Simulation summary

With AM05, we obtain for Hg3AsBi in Cmme (remark: doubtful: it relaxed to a cell whose proportions differ from the given one's by over 8%) a formation energy of 0.12 eV atom⁻¹.